First-principles data

| Crystal | Symmetry | Theory | Result |
|---|---|---|---|
| CrSbTe3 | Pnma | r2SCAN+rVV10 | hole effective mass along the c axis 0.76 m_e; hole mass along the a-axis 0.77 m_e; hole effective mass along b 0.89 m_e |
| HoTbTl2S4 | P2/m | r2SCAN+rVV10 | effective mass of holes along c* 0.20 m_e; hole effective mass along b 0.60 m_e; hole mass along the a-axis 0.60 m_e |
| niobium pentaiodide | P-1 | r2SCAN+rVV10 | m*_h (23° off [110]) 0.63 m_e; m_h* (14° from a) 2.0 m_e; effective mass of holes at 17° to the ab-plane normal 3.3 m_e |
| CaAs4 | P4_12_12 | r2SCAN+rVV10 | valence-band hole effective mass within the ab plane 1.9 m_e; hole effective mass along the c axis 3.6 m_e |